| Crystal | Symmetry | Method | Interband ε_2 averaged over 800–2500 nm |
|---|---|---|---|
| monoclinic CuNi4La2B4 | No. 12 | r²SCAN | 25 |
| MgCu4Zn8 | I4/mmm | r²SCAN | 81 |
| SrRhAl4Si2 | P4/mmm | r²SCAN | 25 |
| orthorhombic Al6AuNi5 | No. 65 | r²SCAN | 4.3 |
| orthorhombic Au4Sc3Si4 | No. 71 | r²SCAN | 23 |
| tetragonal Ru4YLaP4 | No. 123 | r²SCAN | 19 |
| tetragonal RhNi2Ta2 | No. 127 | r²SCAN | 35 |
| TaRh2 | C2/m | r²SCAN | 41 |